First-principles data

[r²SCAN] CuHf2Bi3 (P-4m2): lattice constant a = 4.025 Å, lattice constant c = 8.718 Å
[WC] Sr2Bi2O5 (P21/c), neutral O vacancy (site 2 of 3), 36-atom cell, from the pure elements (remark: doubtful: it includes the strain energy of another functional's geometry): formation energy = 3.22 eV
[PBEsol] Pt4S3Se5, Bi_Pt (site 4 of 4) in a sheet, 25% Bi (remark: doubtful): net spin moment of the cell = 0.425 μB, largest spin moment on one atom = 0.080 μB
[PBEsol+D3(BJ)] BaAg2GeS4 (100) (I222), 10.0 Å film (remark: doubtful: it includes the strain energy of another functional's geometry): surface energy = 0.72 J/m2
[HSE12+SOC] CaPtAs (Pmc21): calculated gap between filled and empty levels = 0.152 eV
[PBEsol] SrClBr (Pm), neutral Br vacancy (3-fold site), 24-atom cell: net spin moment of the cell = 1 μB, largest spin moment on one atom = 0.038 μB
[r²SCAN] Hf2TaNbGe2 (001) (Immm), 14.7 Å film: density of states within about 0.2 eV of the Fermi level = 0.477 states/eV per atom
[TASK] Ca2MgSbBi (Cmc21): calculated smallest direct gap = 1.637 eV
[HSE06] Ge3Si3C2 (Pmm2): calculated band gap = 0.46 eV
[PBEsol] NbWSi3C5 (P3m1), N substituting for C (site 4 of 5), 1 in 20: density of states within about 0.4 eV of the Fermi level = 0.320 states/eV per atom
[PBEsol] MgGa2GeO6 (010) (C2/c), 10.4 Å film: ionization energy = 7.52 eV
[r²SCAN] In2SnGeTe4 (P2/m), Si substituting for Ge, 1 in 4: substitution energy = 0.67 eV
[LDA] Pb2SBr2 (Cmcm), isolated sheet, 2 layers: ionization energy = 5.29 eV
[r²SCAN] BaIrO3 (10-10) (P63mc), 9.9 Å film: calculated band gap = 0.00 eV; vs experimental value: bulk BaIrO3 (9R, C2/m): optical gap = 0.15 eV (single crystal, approximate, gap opening below the 180 K magnetic transition)
[PBEsol] Sr2Au2Al (Fdd2): calculated band gap = 0.00 eV
[r²SCAN] InSb2Se (R3m), isolated sheet, 3 layers: density of states within about 0.2 eV of the Fermi level = 0.370 states/eV per atom
[HISS+SOC] Ruddlesden-Popper Rb3Cd2Cl7 (remark: doubtful): hole mass (harmonic mean over directions) = 3.071 m_e
[r2SCAN+D4] CdHg2SeTe2 (Cmc21), (010) surface, 3.9 Å film (remark: doubtful: it includes the strain energy of another functional's geometry): surface energy = 0.24 J/m2
[r2SCAN+rVV10] Sc2Nb2Fe2Si3Ge (Cm): formation energy = -0.54 eV/atom
[WC] Nb2AuC (R-3m), Va_Nb[0], 28-atom cell, from the pure elements (remark: doubtful: it includes the strain energy of another functional's geometry): formation energy = 4.12 eV
[r²SCAN] GeSi3C3Sn (P3m1), H_i[0], 48-atom cell (remark: doubtful: the cells may differ in a second way, such as a distortion that only some of them made, so their differences needn't come from the stated change): largest shift of a host atom = 1.813 Å
[r²SCAN] InGa4As2Sb3 (Cm), As_Ga[0] (next to 1 As and 3 Sb), 30-atom cell: calculated gap between filled and empty levels = 0.000 eV
[PBEsol] CsAcS2 (R-3m), Cl_S, 1 in 14 (remark: doubtful): substitution energy = 0.17 eV
[HSE06] GdPdBi (F-43m) (remark: doubtful: it includes the strain energy of another functional's geometry): formation energy = -1.14 eV/atom
[r²SCAN] CuGe2P3 (010) (Cc), 11.3 Å film: mean distance to the nearest neighbour = 2.252 Å, distance between the film's outermost nuclei = 9.687 Å, shortest distance between two atoms = 2.198 Å
[r²SCAN] AuCu3-type UAl3 (111), 12.2 Å film (remark: not the ground state; doubtful): work function = 3.52 eV
[PBEsol] Cd4ZnS5 (100) (Imm2), 8.1 Å film: electron affinity = 4.23 eV
[TASK] Na2IrO4 (001) (C2/m), 5.2 Å film: work function = 4.20 eV
[HSE06] Sc4Y4As4Bi3Sb (R3m): formation energy = -1.36 eV/atom
[HISS] Mo3Ir (Pm-3n), Cd substituting for Mo, 1 in 24: density of states within about 0.4 eV of the Fermi level = 0.620 states/eV per atom
[HISS] Nb4AlSiC2 (11-20) (P-6m2), 6.3 Å film: density of states within about 0.2 eV of the Fermi level = 0.336 states/eV per atom
[BEEF-vdW] NiAlO4 (Pmmm): volume = 9.4 Å³/atom